First-principles data

Calculations on the O atom (of those within 4 Å) whose 1s level changes most at an O vacancy (charge +2) in amorphous-phase InGaZnO4 with LAK ΔSCF on r2SCAN geometries (remark: not checked against measurements; a learned potential made the glass; without the cell's charged background, about 0.2 eV higher per unit of positive charge; some sites include a lasting rearrangement of the glass) yield a site-averaged oxygen 1s core-electron binding energy shift (ΔCEBE) for the 6 sites bonded to 3 indium and 1 gallium atoms, relative to the oxygen mean in the defect-free film of 0.23 eV, a site-averaged oxygen 1s core-electron binding energy shift (ΔCEBE) for the 4 sites bonded to 3 indium and 1 zinc atoms, relative to the oxygen mean in the defect-free film of 0.21 eV, a site-averaged oxygen 1s core-electron binding energy shift (ΔCEBE) for the 6 sites bonded to 1 indium and 2 gallium atoms, relative to the oxygen mean in the defect-free film of 0.58 eV, an O 1s ⟨ΔE_b⟩ over the 6 sites with bonds to 1 In, 1 Ga and 1 Zn (zero at the mean O binding energy of the film without defects) of 0.35 eV, an O 1s ⟨ΔE_b⟩ over the 9 sites with bonds to 1 In, 1 Ga and 2 Zn (zero at the mean O binding energy of the film without defects) of 0.64 eV and a site-averaged oxygen 1s core-electron binding energy shift (ΔCEBE) for the 3 sites bonded to 1 indium and 2 zinc atoms, relative to the oxygen mean in the defect-free film of -0.11 eV.